Computed values

transition-state theory on rev-vdW-DF2//r2SCAN+rVV10 (no better than guessing on published processes) predicts that the initial uptake of SiH3Cl with no inhibitor on clean Si(100)-p(2×2) with buckled dimers vs. amorphous SiO2 with 4.1 OH/nm² (precursor partial pressure 10 Pa) (remark: this method missed its lab check on sticking probabilities; first steps on ideal surfaces, not a film's selectivity; one patch of a glass that a learned potential made; the slab has a lower form; this approach missed its lab check on selectivity) has a log10 S at 400 °C (S being the uptake rate on bare Si divided by that on SiO2) of 6.2 and a log10 S at 500 °C (S being the uptake rate on bare Si divided by that on SiO2) of 5.2.